DFT results

Compound & System & Functional & Remark & Result \\
\hline
unsupported (111) nanosheet comprising 8 cationic layers of m-Hf$_{0.5}$Zr$_{0.5}$O$_2$ (P21/c) & layered order with Hf and Zr each on every other plane, no surface passivation & r2SCAN+rVV10 & not checked against measurements & average Bader charge per cation in cation layer 1 from each surface, both sides averaged 2.63 e; average Bader charge per cation in cation layer 2 from each surface, both sides averaged 2.66 e; average Bader charge per cation in cation layer 3 from each surface, both sides averaged 2.66 e; average Bader charge per cation in cation layer 4 from each surface, both sides averaged 2.66 e \\
substrate-free ZrO$_2$ film with a thickness of 8 cation layers, cut parallel to the (101) plane of the polar Pca21 crystal & polar direction [001], 1×2 periodicity, OH⁻/H⁺ adsorbed on the positive/negative surface, 1 of each ion per 74 Å² cell & r2SCAN+rVV10 & not checked against measurements & avg. cation Bader charge, cation layer no. 1 from positive polar face 2.60 e; avg. cation Bader charge, cation layer no. 2 from positive polar face 2.66 e; avg. cation Bader charge, cation layer no. 3 from positive polar face 2.68 e; avg. cation Bader charge, cation layer no. 4 from positive polar face 2.68 e; avg. cation Bader charge, cation layer no. 5 from positive polar face 2.68 e; avg. cation Bader charge, cation layer no. 6 from positive polar face 2.69 e \\